Simulation summary

NpRh2Ge2 [I4/mmm], (101) surface by RPBE → RPBE ΔE_ads(*H) -0.47 eV, ΔE_ads(CO) at the RPBE level -1.49 eV, E_ads(H) − E_ads(CO) (RPBE) 1.01 eV
Ir3Se8(02-21) surface [R-3] by RPBE → RPBE ΔE_ads(*H) -0.68 eV, RPBE ΔE_ads(*S) -0.78 eV, ΔE_H* − ΔE_S* (RPBE) 0.10 eV
potarite (PdHg) [P4/mmm], (110) facet by RPBE → RPBE ΔE_ads(*H) 0.31 eV, ΔE_ads(CO) at the RPBE level -0.71 eV, E_ads(H) − E_ads(CO) (RPBE) 1.02 eV
NdIr4B4(100) surface [P4_2/n] by RPBE → RPBE ΔE_ads(*H) -0.34 eV, ΔE_ads(CH3) at the RPBE level 0.20 eV, E_ads(H) − E_ads(CH3) (RPBE) -0.54 eV
TlNi2S2 [I4/mmm], (001) surface by RPBE → RPBE ΔE_ads(*H) 0.74 eV, ΔE_ads(CO) at the RPBE level -0.02 eV, E_ads(H) − E_ads(CO) (RPBE) 0.75 eV
Fe2PdCuSb2(001) surface [Pmma] by RPBE → RPBE ΔE_ads(*H) 0.66 eV, ΔE_ads(CO) at the RPBE level -0.37 eV, E_ads(H) − E_ads(CO) (RPBE) 1.04 eV
YRu2P2(001) surface [I4/mmm] by RPBE → RPBE ΔE_ads(*H) -0.35 eV, ΔE_ads(CH3) at the RPBE level 0.48 eV, E_ads(H) − E_ads(CH3) (RPBE) -0.83 eV
marcasite-type nickel diarsenide(101) surface by RPBE → RPBE ΔE_ads(*H) 0.19 eV
NdRhSn2(010) surface [Cmcm] by RPBE → RPBE ΔE_ads(*H) -0.10 eV, ΔE_ads(CH3) at the RPBE level 0.77 eV, E_ads(H) − E_ads(CH3) (RPBE) -0.87 eV
ThRuGe2 [Cmcm], (010) surface by RPBE → RPBE ΔE_ads(*H) -0.10 eV, ΔE_ads(CO) at the RPBE level -0.48 eV, E_ads(H) − E_ads(CO) (RPBE) 0.38 eV
Co2Ni4Ge3 [P63/mcm], (10-10) surface by RPBE → RPBE ΔE_ads(*H) -0.47 eV, ΔE_ads(CH3) at the RPBE level 0.90 eV, E_ads(H) − E_ads(CH3) (RPBE) -1.37 eV
ZrAsP [P4/nmm], (001) surface by RPBE → RPBE ΔE_ads(*H) -0.20 eV, ΔE_ads(OH) at the RPBE level 0.39 eV, E_ads(H) − E_ads(OH) (RPBE) -0.59 eV
Mn4Cu3As4(100) surface [P-42m] by RPBE → RPBE ΔE_ads(*H) 0.01 eV, ΔE_ads(CH3) at the RPBE level 0.96 eV, E_ads(H) − E_ads(CH3) (RPBE) -0.95 eV
DyCuAs2(102) surface [P4/nmm] by RPBE → RPBE ΔE_ads(*H) -0.13 eV, ΔE_ads(CH3) at the RPBE level 0.65 eV, E_ads(H) − E_ads(CH3) (RPBE) -0.77 eV
MnP-type PtGe [Pnma], (011) surface by RPBE → RPBE ΔE_ads(*H) -0.01 eV, RPBE ΔE_ads(*O) 1.20 eV, ΔE_H* − ΔE_O* (RPBE) -1.21 eV
Zr2Cu4As5(116) surface [I4/mmm] by RPBE → RPBE ΔE_ads(*H) -0.38 eV, ΔE_ads(CH3) at the RPBE level 0.59 eV, E_ads(H) − E_ads(CH3) (RPBE) -0.97 eV
Mg4Rh2Pt(001) surface [I4/mmm] by RPBE → RPBE ΔE_ads(*H) -0.24 eV, ΔE_ads(CO) at the RPBE level -0.55 eV, E_ads(H) − E_ads(CO) (RPBE) 0.31 eV
HfPdAs [P-62m], (11-21) surface by RPBE → RPBE ΔE_ads(*H) -0.69 eV, ΔE_ads(CO) at the RPBE level -1.77 eV, E_ads(H) − E_ads(CO) (RPBE) 1.08 eV
Sm2Cu3Sn6(001) surface [I4mm] by RPBE → RPBE ΔE_ads(*H) 0.30 eV
LaRh4In4(001) surface [P4/nmm] by RPBE → RPBE ΔE_ads(*H) -0.61 eV, ΔE_ads(CH3) at the RPBE level 0.28 eV, E_ads(H) − E_ads(CH3) (RPBE) -0.90 eV
V3Zn2Ga2Al5(001) surface [P4/mmm] by RPBE → RPBE ΔE_ads(*H) -0.06 eV
HfSiAs(001) surface [P4/nmm] by RPBE → RPBE ΔE_ads(*H) -0.17 eV, ΔE_ads(OH) at the RPBE level 0.35 eV, E_ads(H) − E_ads(OH) (RPBE) -0.53 eV
Pd5InP [P4/mmm], (100) surface by RPBE → RPBE ΔE_ads(*H) -0.05 eV, RPBE ΔE_ads(*S) -0.91 eV, ΔE_H* − ΔE_S* (RPBE) 0.86 eV